Relaxed structures from a DFT study of Ti on Si's site next to interstitial O in SiC (P63mc); 4H polytype

They can include metastable forms, forms that only their symmetry keeps from distorting, and reference structures, such as a clean host or a free molecule. Many lattices were held, and may come from another functional. Learned potentials proposed many of the starting structures, and made any amorphous part.

A supercell with the defect (48 C, 1 O, 47 Si and 1 Ti atoms, charge +1, net moment 1 μB), relaxed in r2SCAN:
97
Lattice="9.2337 5.3311 0 -9.2337 5.3311 0 0 5.3311 10.0772" pbc="T T T"
Si -1.535 2.671 0.001
Si 1.518 2.661 0.012
Si -9.231 5.333 0.005
Si -6.177 5.319 0.01
Si -3.066 5.326 0.004
Si -0.001 5.332 0.003
Si 3.069 5.338 0.011
Si 1.537 7.992 0.008
Si 4.615 7.994 0.027
C -1.524 2.67 1.88
C 1.537 2.664 1.891
C -6.172 5.336 1.884
C -3.061 5.342 1.878
C 0.001 5.332 1.891
C 3.075 5.323 1.891
C 6.16 5.314 1.871
C -4.613 7.999 1.862
C -1.537 8.001 1.878
C 1.529 7.996 1.892
C 0.001 10.661 1.892
C 4.619 7.996 1.963
Si 0.01 1.772 2.521
Si -1.534 4.443 2.518
Si 1.533 4.435 2.524
Si 4.617 4.438 2.513
Si -4.612 4.498 2.495
Si -6.155 7.114 2.512
Si -3.072 7.121 2.508
Si -0.008 7.106 2.523
Si 3.039 7.084 2.523
Si 6.207 7.08 2.495
Si -1.532 9.77 2.518
Si 1.535 9.771 2.526
C 6.31 7.028 4.349
C 4.63 9.946 4.35
C -1.535 4.444 4.413
C 1.524 4.419 4.414
C 2.955 7.033 4.402
C -6.155 7.125 4.408
C -3.065 7.143 4.4
C -0.028 7.104 4.414
C -4.618 9.773 4.411
C -1.525 9.764 4.412
C 1.542 9.768 4.42
C 0.035 12.43 4.408
Ti 4.657 8.019 4.798
Si 0.002 5.333 5.036
Si 3.052 5.292 5.042
Si -3.045 5.386 5.024
Si -7.683 7.99 5.035
Si -4.614 7.998 5.035
Si -1.539 8.008 5.035
Si 1.496 7.99 5.044
Si 7.755 7.997 5.025
Si -3.064 10.639 5.03
Si 0.003 10.662 5.037
Si 3.068 10.686 5.03
O 5.305 8.395 6.569
C 0.003 5.333 6.927
C -3.011 5.429 6.925
C -4.616 7.987 6.928
C -1.554 8.035 6.924
C 1.438 7.985 6.932
C -6.217 10.576 6.934
C 3.09 10.644 6.927
C -3.089 10.678 6.926
C -0.007 10.668 6.926
C -1.423 13.34 6.922
C 1.565 13.296 6.924
C 4.197 7.755 7.065
Si 1.517 6.209 7.565
Si -1.497 6.289 7.563
Si -6.163 8.83 7.57
Si -3.088 8.884 7.564
Si -0.049 8.906 7.563
Si 2.885 8.913 7.606
Si 6.466 9.066 7.583
Si -4.692 11.369 7.604
Si 1.533 11.545 7.561
Si -1.535 11.568 7.563
Si 4.631 11.55 7.571
Si 0.078 14.22 7.561
C 6.163 8.888 9.406
C -1.54 11.555 9.45
C -1.532 6.229 9.455
C 1.535 6.222 9.455
C -6.156 8.872 9.47
C -3.084 8.882 9.465
C -0.01 8.893 9.454
C 3.046 8.895 9.476
C -4.626 11.521 9.477
C 1.535 11.551 9.455
C 4.614 11.551 9.468
C 0.01 14.221 9.453
Si 4.607 7.992 10.041
Si 6.159 10.67 10.071
Si -1.525 13.323 10.074

A supercell with the defect (48 C, 1 O, 47 Si and 1 Ti atoms, charge +1, net moment 1 μB), relaxed in HSE06:
97
Lattice="9.2337 5.3311 0 -9.2337 5.3311 0 0 5.3311 10.0772" pbc="T T T"
Si -1.535 2.671 0
Si 1.518 2.662 0.013
Si -9.231 5.333 0.004
Si -6.177 5.319 0.01
Si -3.067 5.326 0.004
Si -0.002 5.332 0.003
Si 3.069 5.338 0.011
Si 1.536 7.992 0.007
Si 4.615 7.994 0.027
C -1.524 2.67 1.88
C 1.536 2.664 1.891
C -6.172 5.335 1.884
C -3.061 5.341 1.878
C 0.001 5.332 1.891
C 3.075 5.323 1.892
C 6.16 5.314 1.871
C -4.613 7.998 1.862
C -1.537 8.001 1.878
C 1.529 7.996 1.892
C 0.001 10.661 1.892
C 4.619 7.996 1.961
Si 0.01 1.772 2.52
Si -1.533 4.443 2.518
Si 1.533 4.436 2.524
Si 4.617 4.438 2.513
Si -4.613 4.497 2.493
Si -6.155 7.114 2.512
Si -3.073 7.12 2.508
Si -0.008 7.106 2.522
Si 3.04 7.085 2.522
Si 6.206 7.08 2.493
Si -1.533 9.77 2.518
Si 1.535 9.771 2.526
C 6.305 7.032 4.35
C -1.534 4.444 4.413
C 1.525 4.42 4.414
C 2.963 7.038 4.405
C -6.154 7.124 4.408
C -3.065 7.143 4.4
C -0.026 7.104 4.413
C -4.618 9.772 4.411
C -1.525 9.765 4.412
C 1.542 9.768 4.42
C 4.631 9.939 4.35
C 0.035 12.43 4.408
Ti 4.659 8.02 4.799
Si 0.003 5.333 5.036
Si 3.053 5.292 5.042
Si -3.045 5.386 5.024
Si -7.682 7.99 5.035
Si -4.614 7.997 5.035
Si -1.539 8.008 5.034
Si 1.496 7.991 5.043
Si 7.756 7.997 5.024
Si -3.064 10.638 5.03
Si 0.003 10.663 5.037
Si 3.068 10.687 5.029
O 5.299 8.392 6.573
C 0.003 5.333 6.927
C -3.012 5.428 6.925
C -4.616 7.988 6.928
C -1.554 8.035 6.924
C 1.438 7.985 6.932
C -6.216 10.577 6.934
C 3.089 10.645 6.927
C -3.089 10.678 6.926
C -0.006 10.668 6.926
C -1.424 13.339 6.921
C 1.565 13.296 6.924
C 4.202 7.758 7.07
Si 1.516 6.209 7.565
Si -1.497 6.289 7.562
Si -6.164 8.83 7.57
Si -3.089 8.883 7.564
Si -0.05 8.906 7.563
Si 2.882 8.915 7.609
Si 6.467 9.066 7.582
Si -4.692 11.367 7.608
Si 1.533 11.545 7.561
Si -1.535 11.567 7.563
Si 4.63 11.551 7.571
Si 0.078 14.22 7.561
C 6.162 8.888 9.406
C -1.54 11.555 9.45
C -1.532 6.229 9.454
C 1.535 6.222 9.455
C -6.157 8.872 9.47
C -3.085 8.882 9.464
C -0.01 8.893 9.453
C 3.046 8.895 9.477
C -4.626 11.52 9.478
C 1.535 11.551 9.455
C 4.614 11.551 9.467
C 0.01 14.222 9.452
Si 4.606 7.991 10.041
Si 6.159 10.67 10.07
Si -1.525 13.324 10.073

A supercell with the defect (48 C, 1 O, 47 Si and 1 Ti atoms, charge +1, net moment 1 μB), relaxed in PBEsol:
97
Lattice="9.2337 5.3311 0 -9.2337 5.3311 0 0 5.3311 10.0772" pbc="T T T"
Si -1.536 2.673 0.001
Si 1.518 2.662 0.011
Si -9.233 5.333 0.006
Si -6.177 5.32 0.005
Si -3.068 5.328 -0.001
Si -0.002 5.333 0.005
Si 3.069 5.338 0.011
Si 1.538 7.991 0.01
Si 4.616 7.994 0.031
C -1.524 2.671 1.88
C 1.537 2.664 1.89
C -6.171 5.335 1.883
C -3.062 5.343 1.878
C 0.001 5.332 1.893
C 3.075 5.322 1.895
C 6.159 5.313 1.872
C -4.613 7.998 1.861
C -1.536 8.001 1.88
C 1.529 7.996 1.896
C 0.001 10.661 1.893
C 4.62 7.996 1.964
Si 0.008 1.773 2.521
Si -1.534 4.444 2.519
Si 1.533 4.435 2.525
Si 4.617 4.437 2.515
Si -4.612 4.496 2.496
Si -6.154 7.114 2.513
Si -3.073 7.12 2.51
Si -0.008 7.105 2.527
Si 3.043 7.085 2.528
Si 6.206 7.08 2.496
Si -1.533 9.77 2.521
Si 1.535 9.771 2.528
C 6.312 7.024 4.349
C -1.536 4.445 4.414
C 1.521 4.416 4.414
C 2.953 7.031 4.412
C -6.156 7.124 4.408
C -3.066 7.144 4.401
C -0.029 7.104 4.416
C -4.619 9.772 4.413
C -1.525 9.763 4.412
C 1.542 9.767 4.421
C 4.63 9.945 4.353
C 0.034 12.429 4.408
Ti 4.662 8.018 4.798
Si 0.002 5.333 5.037
Si 3.05 5.29 5.044
Si -3.046 5.386 5.027
Si -7.684 7.99 5.037
Si -4.616 7.997 5.036
Si -1.539 8.007 5.037
Si 1.496 7.989 5.048
Si 7.753 7.998 5.027
Si -3.064 10.637 5.032
Si 0.002 10.662 5.038
Si 3.068 10.685 5.033
O 5.321 8.402 6.554
C 0.001 5.332 6.927
C -3.012 5.436 6.926
C -4.616 7.988 6.928
C -1.555 8.038 6.925
C 1.436 7.981 6.935
C -6.224 10.571 6.934
C 3.091 10.647 6.928
C -3.087 10.677 6.926
C -0.006 10.668 6.927
C -1.421 13.337 6.922
C 1.564 13.292 6.924
C 4.194 7.756 7.002
Si 1.517 6.209 7.565
Si -1.494 6.292 7.564
Si -6.164 8.828 7.573
Si -3.091 8.887 7.566
Si -0.048 8.907 7.566
Si 2.896 8.908 7.598
Si 6.475 9.075 7.592
Si -4.696 11.379 7.585
Si 1.534 11.542 7.563
Si -1.536 11.567 7.563
Si 4.629 11.552 7.572
Si 0.082 14.222 7.564
C 6.163 8.889 9.41
C -1.532 6.229 9.456
C 1.534 6.222 9.454
C -6.155 8.871 9.472
C -3.086 8.882 9.465
C -0.009 8.894 9.455
C 3.048 8.894 9.475
C -4.627 11.526 9.468
C -1.539 11.555 9.45
C 1.535 11.551 9.457
C 4.614 11.552 9.469
C 0.01 14.221 9.454
Si 4.606 7.992 10.038
Si 6.158 10.67 10.072
Si -1.525 13.323 10.076

A supercell with the defect (48 C, 1 O, 47 Si and 1 Ti atoms, charge +1, net moment 1 μB), relaxed in RPBE:
97
Lattice="9.2337 5.3311 0 -9.2337 5.3311 0 0 5.3311 10.0772" pbc="T T T"
Si -1.535 2.672 0
Si 1.518 2.662 0.011
Si -9.232 5.333 0.006
Si -6.177 5.319 0.007
Si -3.066 5.327 0.001
Si -0.002 5.333 0.004
Si 3.069 5.339 0.01
Si 1.537 7.991 0.008
Si 4.616 7.994 0.032
C -1.523 2.671 1.88
C 1.537 2.664 1.89
C -6.173 5.336 1.883
C -3.06 5.343 1.878
C 0.001 5.332 1.892
C 3.075 5.321 1.893
C 6.159 5.312 1.871
C -4.613 7.998 1.861
C -1.536 8.001 1.879
C 1.528 7.997 1.894
C 0.001 10.661 1.893
C 4.619 7.996 1.967
Si 0.009 1.772 2.521
Si -1.534 4.444 2.519
Si 1.533 4.435 2.525
Si 4.618 4.437 2.515
Si -4.612 4.5 2.494
Si -6.154 7.115 2.512
Si -3.073 7.121 2.509
Si -0.009 7.105 2.525
Si 3.039 7.084 2.525
Si 6.209 7.079 2.495
Si -1.533 9.77 2.52
Si 1.535 9.771 2.527
C 6.316 7.023 4.348
C 4.63 9.952 4.35
C -1.536 4.444 4.414
C 1.521 4.416 4.413
C 2.948 7.029 4.407
C -6.155 7.126 4.407
C -3.066 7.145 4.4
C -0.03 7.104 4.414
C -4.619 9.773 4.412
C -1.524 9.763 4.412
C 1.543 9.767 4.421
C 0.036 12.428 4.408
Ti 4.657 8.018 4.786
Si 0.002 5.332 5.036
Si 3.05 5.289 5.043
Si -3.045 5.388 5.025
Si -7.683 7.99 5.036
Si -4.615 7.998 5.035
Si -1.54 8.008 5.037
Si 1.493 7.99 5.046
Si 7.756 7.997 5.025
Si -3.063 10.636 5.031
Si 0.003 10.662 5.037
Si 3.067 10.688 5.031
O 5.314 8.398 6.562
C 0.001 5.332 6.927
C -3.012 5.435 6.926
C -4.616 7.988 6.928
C -1.555 8.038 6.925
C 1.434 7.982 6.933
C -6.222 10.572 6.934
C 3.091 10.647 6.927
C -3.087 10.677 6.926
C -0.006 10.668 6.926
C -1.419 13.336 6.922
C 1.565 13.293 6.924
C 4.191 7.753 7.035
Si 1.516 6.209 7.565
Si -1.495 6.292 7.564
Si -6.163 8.828 7.573
Si -3.091 8.886 7.566
Si -0.05 8.908 7.565
Si 2.888 8.912 7.601
Si 6.478 9.074 7.593
Si -4.694 11.371 7.595
Si 1.534 11.542 7.562
Si -1.535 11.567 7.563
Si 4.63 11.552 7.573
Si 0.082 14.221 7.563
C 6.163 8.888 9.411
C -1.54 11.555 9.45
C -1.532 6.229 9.456
C 1.535 6.222 9.454
C -6.155 8.871 9.472
C -3.086 8.882 9.466
C -0.009 8.894 9.454
C 3.048 8.895 9.475
C -4.626 11.523 9.474
C 1.535 11.551 9.456
C 4.614 11.552 9.469
C 0.01 14.222 9.454
Si 4.607 7.992 10.039
Si 6.159 10.67 10.071
Si -1.525 13.323 10.075
